At the r2SCAN + one-dimensional multiphonon theory with HSE06 coupling level, a Cd-on-Mg substitution in periclase (MgO) (total magnetic moment 1 μB for q = +1 and 0 μB for q = 0) (remark: one charge would lose its carrier to a band; from an extrapolated curve; such values missed their lab check badly, and real capture can be far faster) shows a σ<sub>p</sub>(T = 300 K) for direct multiphonon capture of a hole at a defect of charge 0 of 2.8e-20 cm².

According to r2SCAN on HSE06 geometries, a defect pair of a Ge-on-Al substitution and interstitial N in wurtzite AlN (charge +1, spin 1/2, about Cs symmetry, nucleus: N with 1 Ge at 1.84 Å and 3 Al at 1.89 to 1.94 Å, 2.82 Å from the atom with the most spin, mean of 2 alike) has a ¹⁴N quadrupole coupling constant e²qQ/h of 1.99 MHz and a net spin within the atom's Voronoi cell of 0.016 electrons.